compound & symmetry & system & theory & remark & result & lab value \\
\hline
wurtzite AlN & P63mc & Pt substituting for Al, 1 in 36 & evGW0@r2SCAN & doubtful & theoretical largest eigenvalue gap in the neighborhood of the Fermi level 2.360 eV & undoped AlN (wurtzite, P63mc): band gap 6.2 eV (300 K, direct) \\
ordered ZnS$_{0.875}$Se$_{0.125}$ & No. 115 & Cd$_{\mathrm{Zn}}$ defect (site 2 of 4), 12.5% Cd & HISS & - & theoretical largest eigenvalue gap in the neighborhood of the Fermi level 3.365 eV; theoretical ε(lowest unoccupied) − ε(highest occupied) 3.365 eV & - \\